Computed values

Within HISS+SOC, AsBr6CdTl(11-20) surface (#149) (thickness t = 3.5 Å) is found to have a calculated min. direct gap of 3.033 eV.

MoN3Y (#11) was studied in revTPSS (remark: doubtful: it includes the strain energy of another functional's geometry), where its ΔE_f equals -0.9 eV per atom.

Within r²SCAN, the (0001) surface of Nb4Rh (R-3m) (13.8 Å film) is found to have an average distance from each atom to its closest neighbor of 2.671 Å, a slab thickness between the outermost nuclei of 12.59 Å and a min. internuclear distance of 2.524 Å.

A Sb dopant on a Nb site in CNb2 (#164) (1/18 substitution) was studied in PET-MAD-S 1.6 (machine-learned potential), where its substitution energy E_sub equals 3.5 eV.

Ag4CoSc5(110) surface (#123) (thickness t = 4.6 Å) was studied in r²SCAN (remark: doubtful), where its magnetic moment per atom equals 0.0 μB per atom.

An atomically thin sheet of O4Sn3 (#14) (2 layers thick) was studied in r²SCAN+rVV10, where its electron effective mass m* equals 0.46 m_0.

A neutral missing Mo atom in F6MoSr (#225) (32 atoms per supercell) was studied in TM (remark: doubtful: the average over energy may be far from the value at the Fermi level itself, and can even change the other way), where its D(E) averaged from about 0.4 eV below to about 0.4 eV above E_F equals 0.761 states/eV per atom.

A Mg dopant on an Ag site in AgC2N3 (#62) (1/8 substitution) was studied in TASK, where its M_tot per cell equals 1.009 Bohr magnetons and its highest spin magnetic moment among all atomic sites equals 0.132 Bohr magnetons.

A sheet of CuBiSeTe (R-3m) (2 layers) was studied in TM, where its VBM depth below vacuum equals 5.1 eV.

Within PBEsol, a Fe dopant on a W site in C3W2Zr2 (#166) (1/8 substitution) is found to have a substitution energy E_sub of 1.1 eV.

Ca2SnSe4 (Pbam) was studied in HSE06, where its calculated min. direct gap equals 1.004 eV.

The (10-10) surface of Co3Zn (R-3m) (6.5 Å film) was studied in PBEsol, where its average distance from each atom to its closest neighbor equals 2.392 Å, its slab thickness between the outermost nuclei equals 5.713 Å and its min. internuclear distance equals 2.309 Å.